DFT results

* N on O's site in amorphous InGaZnO4 (cooled at 3 K/ps), at an O site originally bonded to Ga at 1.89 Å, Ga at 1.89 Å, Ga at 1.92 Å, Fermi level at the conduction band minimum, against ½N2 and ½O2: DD-PBE0 (remark: a learned potential made the glass; not checked against measurements, and a related check on crystals missed; one site in one model) E_form, charge state -1 3.15 eV
* silicon vacancy (V_Si) in the vicinity of the Si(110)-SiO2 interface, 6.7 Å into the Si from interface 1, at a site bonded to 4 Si, Fermi level at the VBM of Si, against Si: HISS (remark: one site in one model; a nearby site is lower; a lower state of another sort isn't counted; not checked against measurements) E_form(q = +2) 4.33 eV, E_form(q = -2) 6.83 eV